Crystal; Symmetry; Case; experimental value; Functional; Remark; Result
B4Ga3InO12; R32; -1.6% biaxial strain in the (0001) plane; -; GGA-PBE; -; "ΔE vs. the undeformed cell 7.506 meV per atom; average in-plane stress (tensile positive) -7.473 GPa"
lead(II) titanate (PbTiO3); Amm2; -; PbTiO3 (macedonite, P4mm): formation enthalpy -1198.7 kJ/mol (298.15 K); DFT-LDA; -; E_f -2.77 eV/atom
SiGe3; P-4m2; +3.6% biaxial strain in the (001) plane, other dimensions held; -; Tersoff (force field); -; "ΔE vs. the undeformed cell 31.29 meV per atom; average in-plane stress (tensile positive) 5.872 GPa"
lead zirconate titanate 50/50 (Pb2ZrTiO6); Pmm2; -; -; GGA-PBEsol; -; average volume per atom 13.5 Å³ per atom
GaInO6Y2; P-6m2; -; -; WC; -; directional harmonic mean hole mass ⟨1/m_h*⟩⁻¹ 1.148 m_e
Cr2Ta; P6_3/mmc; at 20 GPa; -; r²SCAN; without LO-TO splitting; ω_max(Γ) 444 cm-1
Mn3TaZn4; Cmmm; +1.5% biaxial strain in the (100) plane; -; GGA-PBEsol; -; "lattice parameter along the a axis 7.043 Å; b lattice parameter 11.10 Å; unit cell dimension c 2.765 Å; calculated density 9.333 g/cc; average nearest-neighbor distance 2.585 Å; minimum first-shell distance around Ta 2.611 Å"
Fe2PdRu; P4/mmm; -; -; GGA-PBE; doubtful; "electronic density of states near the Fermi level (within about 0.4 eV) 1.236 states/eV per atom; largest atomic spin magnetic moment 2.985 μB"